First-principles data

Pb3CdTe4 (space group Pm-3m) by HSE06 with spin-orbit coupling => HSE06+SOC band gap 0.00 eV
laitakarite (Bi<sub>4</sub>Se<sub>2</sub>S) by HSE06 with spin-orbit coupling => HSE06+SOC band gap 0.00 eV, HSE06 topologically non-trivial gap 0.00 eV